monoclinic HfO2 [P21/c], Lu on Hf's site next to Zr on Hf's site, charge 0, spin 1/2, about C1 symmetry, nucleus: Hf with 7 O at 2.04 to 2.21 Å, 2.21 Å from the atom with the most spin | HSE06 (remark: the isotropic part lacks core polarization) | isotropic hyperfine coupling constant of ¹⁷⁷Hf -14.6 MHz | dipolar ¹⁷⁷Hf hyperfine coupling constant T (A∥ = a<sub>iso</sub> + 2T) -0.68 MHz
pristine Ta(110), Cl atom (bonded to 3 Ta of the surface; one of 5 alike) of reacted Si2Cl6 (split into ClSi (on Ta), 5 × Cl (on Ta) and Si (on Ta)), surface coverage 0.81 nm⁻² | RPBE ΔSCF on r²SCAN+rVV10 geometries (remark: not checked against measurements; other products may be lower) | Cl 2p3/2 binding energy shift relative to Cl bonded to Si in gas-phase Si<sub>2</sub>Cl<sub>6</sub> (work function of the adsorbate-free surface added) -2.13 eV
C [Fd-3m], Pt on C's site, in its lowest form at each charge | HSE06 | formation enthalpy change ΔH<sub>f</sub> of the defect (q = +1, E<sub>F</sub> = E<sub>VBM</sub>) at -1.5% hydrostatic volumetric strain 609 meV | formation enthalpy change ΔH<sub>f</sub> of the defect (q = +1, E<sub>F</sub> = E<sub>VBM</sub>) at +1.5% hydrostatic volumetric strain -592 meV | change in defect formation energy at -2% biaxial strain in the (001) plane, most favorable orientation, charge state +1, Fermi level at the VBM 1505 meV | change in defect formation energy at +2% biaxial strain in the (001) plane, most favorable orientation, charge state +1, Fermi level at the VBM -1231 meV | formation enthalpy change of the defect in charge state +1 with uniaxial loading along [110] to -1% strain, preferred orientation, Fermi energy at the valence-band edge 358 meV | formation enthalpy change of the defect in charge state +1 with uniaxial loading along [110] to +1% strain, preferred orientation, Fermi energy at the valence-band edge -376 meV
α-quartz SiO2 [P3221], Ge on Si's site next to interstitial Na, net spin 1 μB at charge 0 and 0 μB at charge -1, in a metastable form at charge 0 | HSE06 (remark: it has rearranged away from the named sites; one charge is never the lowest (negative U)) | mass-weighted displacement ΔQ between charge states 0 and -1 2.94 amu^½ Å | maximum atomic displacement between charge states 0 and -1 0.19 angstrom